Within r2SCAN, the (101) surface of LuPt2Si (Pnma) is found to have a surface energy of 1.57 J/m2.
In the lab, ZnSe (F-43m) shows a surface energy of 0.6 J/m² ((110) face, fracture energy, fracture experiments). Within r2SCAN, ZnSe(211) (No. 225) (remark: perhaps lowered by a distortion) is found to have a surface energy of 0.22 J/m2.
Within r2SCAN, ThMg16Al12(411) (No. 217) is found to have a surface energy of 0.83 J/m2.
CeCu4Al(131) (No. 65) was studied in r2SCAN, where its surface energy equals 1.40 J/m2.
Gd3AlO(100) (No. 221) was studied in r2SCAN, where its surface energy equals 1.06 J/m2.
Within r2SCAN, Rb3Ge4(101) (No. 81) (remark: perhaps lowered by a distortion) is found to have a surface energy of 0.19 J/m2.
Within r2SCAN, Al3BC(10-10) (No. 185) is found to have a surface energy of 1.97 J/m2.
K2ThO3(101) (No. 15) was studied in r²SCAN+rVV10, where its surface energy equals 0.67 J/m2.
Within r²SCAN+U+rVV10, Fe10OF19(010) (No. 38) is found to have a surface energy of 0.79 J/m2.
Within r2SCAN, Ta2V3Os(10-11) (No. 166) is found to have a surface energy of 3.44 J/m2.
Sr2NbMoO6(111) (No. 12) was studied in r²SCAN+rVV10, where its surface energy equals 1.61 J/m2.
Within r²SCAN+rVV10, the (001) surface plane of pyrophyllite dehydroxylate (Al2Si4O11) is found to have a surface energy of 0.12 J/m2.
Within r2SCAN, LaPt5(21-30) (No. 191) is found to have a surface energy of 1.75 J/m2.
CuPd5Se8(100) (No. 12) was studied in r2SCAN, where its surface energy equals 0.46 J/m2.
Within r2SCAN, LiSCN(311) (No. 62) is found to have a surface energy of 0.16 J/m2.
Within r2SCAN, Ga3VO7(11-23) (No. 160) (remark: may be polar) is found to have a surface energy of 1.24 J/m2.
Within r2SCAN, Na2Au(100) (No. 140) is found to have a surface energy of 0.43 J/m2.
Within r²SCAN+rVV10, BiSb3Te3S3(100) (No. 8) is found to have a surface energy of 0.14 J/m2.
Mn5GeSi2(010) (No. 38) was studied in r²SCAN+rVV10, where its surface energy equals 2.01 J/m2.
Ti8C2N3(001) (No. 12) was studied in r2SCAN, where its surface energy equals 2.52 J/m2.
Within r2SCAN, HfGa(100) (No. 57) is found to have a surface energy of 1.92 J/m2.
Ga2SeS5(101) (No. 1) was studied in r²SCAN+rVV10 (remark: perhaps lowered by a distortion), where its surface energy equals 0.30 J/m2.
TaNi6Ga(001) (No. 123) (no spin) was studied in r2SCAN, where its surface energy equals 2.30 J/m2.
Within r2SCAN, Ir2TaGa(103) (No. 123) is found to have a surface energy of 2.19 J/m2.
Sc8Ti9SnB36(0001) (No. 166) was studied in r2SCAN, where its surface energy equals 2.98 J/m2.
Within r²SCAN+rVV10, La3Nd2Sn4(001) (No. 14) (remark: perhaps lowered by a distortion) is found to have a surface energy of 1.03 J/m2.
Within PBEsol, Hf5Si3N(11-22) (No. 193) is found to have a surface energy of 2.17 J/m2.
Within r2SCAN, TiV4W(331) (No. 216) is found to have a surface energy of 2.85 J/m2.
The (20-21) surface of Sc3Ni2Al4 (P-6) (no spin) was studied in r2SCAN, where its surface energy equals 1.77 J/m2.
Within r2SCAN, the (100) surface of BaRh2Ge4S6 (Pbca) is found to have a surface energy of 0.76 J/m2.
The (111) surface of Zr2PdSb3 (P-4m2) was studied in LDA, where its surface energy equals 1.25 J/m2.
Within r²SCAN+rVV10, the (101) surface of Zr3As (P42/n) is found to have a surface energy of 2.00 J/m2.